Calculated properties

According to PBE0-D3(BJ), the gas-phase reaction [LiEt]2 → 2 LiEt has a dissociation enthalpy at 298 K of 201.6 kJ/mol and a reaction entropy at a temperature of 298 K and a pressure of 1 bar of 163 J/(mol K).
At the HSE06-D3(BJ)//r2SCAN+rVV10 with a ωB97M-V cluster correction level, the reaction Si3H8(g) → SiH(SiH3)2* + H* (dissociative adsorption) at the two atoms of the upper terrace's last dimer (bare Si and bare Si) on otherwise H-covered Si(001)-2×1 with rebonded SB steps (4.73 nm² cell) (remark: r2SCAN+rVV10 missed its lab check on barriers) shows a surface reaction barrier from the adsorbed reactant, E_act of 0.31 eV, a saddle-point energy relative to the separated reactants of -0.29 eV, an energy barrier of the reverse step of 2.39 eV and an overall energy barrier (largest rise from any state to a later one) of 0.31 eV.
According to r2SCAN on r2SCAN+rVV10 geometries, a surface Al atom (bonded to 6 Ru and 4 Al, and to Cl of the adsorbate; 0.1 Å below the adsorbate-free surface's top heavy atom; one of 2 alike) beside reacted InCl3 (split into ClIn (on Ru) and 2 × Cl (on Al and Ru)) on clean RuAl(110) (surface concentration Γ = 1.00 nm⁻²) (remark: other products may be lower) has a net Bader charge of the aluminum atom in the ground state of 1.94 e and an Al Bader charge (core-hole state, incl. hole charge) of 0.62 e.
At the r2SCAN+rVV10//rev-vdW-DF2 level, CCCC(ads) → CCC(ads) + C(ads) on Mo(321) (remark: the same calculation in rev-vdW-DF2 missed its lab check; the saddle has no imaginary mode on a rigid slab) shows a barrier height from the adsorbed reactant to the transition state of 1.06 eV.